Within GGA-PBEsol, MgCd2ZnS4 (Pm) is found to have an εs of 9.
WMoS2Se2 (P-6m2) ((0001) in-plane biaxial strain of +1%) was studied in PBE+D3(BJ) (remark: doubtful), where its εs equals 14.